gallium(III) arsenide, P_i defect, defects of charge +1 at 1 × 10²⁰ cm⁻³, no scattering by free electrons or holes
functional: PBEsol (partly with r2SCAN force constants) + T-matrix and Boltzmann transport
remark: the same calculation in r2SCAN missed its lab check on dopants that give free carriers; the defect's scattering is probably a little low; from a small supercell, whose images affect the defect strongly
decrease in the lattice contribution to the thermal conductivity at 300 K: 61 %
additional thermal resistivity at 300 K: 44 m K/kW

Al_3 on NH-terminated TiN(111), NH filling every site of the next N layer, most stable structure located, not reacted with the substrate
functional: r2SCAN+rVV10
remark: this method missed its lab check; an idealized termination
per-atom dissociation energy of the supported cluster into isolated adatoms: -0.27 eV
energy cost of splitting off one atom as an isolated adatom: -0.48 eV
E/atom above the bulk metal: 0.45 eV
Eb/n relative to isolated gas-phase atoms (positive = bound): 3.29 eV

Ru(0001) with an adatom, added Ru atom (originally bonded to 3 Ru) carrying 1 CO, 1.57 nm² cell
functional: r2SCAN+rVV10
remark: its electronic state is in doubt
Bader atomic charge of Ru: 0.14 e
overall QTAIM (Bader) charge of the ligands: -0.42 e
outward displacement of the Ru atom: 0.06 angstrom
shortest bond distance from the Ru atom to the surface: 2.39 angstrom
CN of Ru to the surface (remaining bonds, excluding ligands): 3

gas-phase ion-pair formation e⁻ + RhCp(C2H4)2 → RhCp(C2H4)⁻ + C2H4⁺ + e⁻
functional: PBE0-D3(BJ)//ωB97X-D3(BJ)
remark: not checked against measurements
reaction threshold energy from thermochemistry at 0 K: 10.94 eV

hexagonal pentatitanium trisilicide (No. 193), 0.2 atomic percent excess silicon
functional: PBEsol + dilute-defect thermodynamics
remark: the same calculation in r2SCAN missed its lab check on diffusion in compounds; a lower path may exist
Q_eff ∥ c (300 °C, Si antisite-vacancy pair, formation + migration): 4.63 eV

cubic elemental silicon (No. 227), cleavage along a (111) plane doped with Sn at Si sites, Γ_Sn = 1.95 nm⁻² (1 per 4 primitive 2D cells), cell charge q = 0, cleaved between atomic planes spaced by 2.36 Å
functional: r2SCAN
remark: not checked against measurements
change in rigid work of separation per Sn atom relative to the pure crystal: -0.38 eV
ideal cleavage strength (rigid separation): 21.3 GPa
peak traction change Δσ_max/σ_max,0 relative to the pure crystal: -4.4 %

SiN:H (amorphous, H content 20 at.%, model Si44N62H26), reaction Si-H + H2O → Si-OH + H2 of one molecule with one Si-H bond, cleavage of one 1.48 Å bond chosen for a low-lying transition state, between an attacked Si bonded to 1 H and 3 N and a leaving H bonded to 1 Si
functional: r2SCAN on r2SCAN+rVV10 geometries
remark: the same calculation in r2SCAN+rVV10 missed its lab check on reaction energies; the glass is a bond-switching model
reaction energy ΔE (from the isolated molecule and bare glass, byproduct released as gas, negative if favorable): -1.13 eV

low-density amorphous structure of InGaZnO4 at 5.24 grams per cubic centimetre, sample 3, generated by quenching, no defect introduced
functional: LAK ΔSCF on r2SCAN geometries
remark: such values missed their lab check; a learned potential made the glass
Δ(ΔBE) vs. crystalline In2O3 (mean O 1s BE minus mean In 3d BE): 0.26 eV
offset of the mean oxygen 1s minus gallium 2p binding-energy difference from the crystalline beta-Ga2O3 value: -0.17 eV
Δ(ΔBE) vs. crystalline ZnO (mean O 1s BE minus mean Zn 2p BE): -0.18 eV